Calculated properties

LDA (VWN) gives AsS2 (P-3m1, trigonal) (remark: doubtful: it includes the strain energy of another functional's geometry) a total energy with respect to the C2/m structure of 62.11 meV atom⁻¹.
SCC-DFTB (tight binding) gives C (Fd-3m) a total energy with respect to the C2/m structure of -293.2 meV atom⁻¹.
vdW-DF3-opt1 gives YZnIn (P-6m2, hexagonal) (remark: doubtful: it includes the strain energy of another functional's geometry) a total energy with respect to the C2/m structure of -1.48 meV atom⁻¹.
PBEsol+D3(BJ) gives SbSe2 (P-3m1, trigonal) (remark: doubtful: it includes the strain energy of another functional's geometry) a total energy with respect to the C2/m structure of 39.83 meV atom⁻¹.